BaMnP₂O₇ (P2₁/c, No. 14)
functional: r²SCAN+U shifted to the HSE06 gap
photon energy at which the direct absorption coefficient reaches 1 μm⁻¹: 6.28 eV
computed absorption threshold measured from the band-gap energy: 0.83 eV
photon energy at which the direct absorption coefficient reaches 10 μm⁻¹: 7.83 eV
absorption coefficient at 589 nm from direct transitions: 0.00 per μm
photovoltaic efficiency limit of a 0.5 μm film from direct optical transitions: 0.0 %